DFT results

Calculations on C on O's site next to interstitial Na in α-quartz SiO2 (P3221) (charge 0, spin 1/2, about C1 symmetry, nucleus: Si with 3 O at 1.61 to 1.64 Å and 1 C at 1.82 Å, 1.82 Å from the atom with the most spin) with DD-PBE0 on HSE06 geometries (remark: the isotropic part lacks core polarization) yield an isotropic HFCC of ²⁹Si of 47.1 MHz and a ²⁹Si anisotropic hyperfine parameter b (with A∥ = a + 2b) of -1.59 MHz.